DFT results

We ran PBEsol on CuPt2 [I4/mmm, tetragonal] and found that its calculated E_gap is 0.00 eV.